DFT results

Q: What does PBEsol, harmonic give for Pd<sub>2</sub>AgH<sub>2</sub> (I4/mmm, #139) (element: H)?
A: The 1D u<sub>rms</sub> (H, 298 K, PBEsol) is 0.222 Å.

Task: estimate the PBEsol, harmonic result for Ta<sub>2</sub>MoH<sub>2</sub> (Imm2, #44) (element: H).
Answer: 1D u<sub>rms</sub> (H, 298 K, PBEsol) 0.127 Å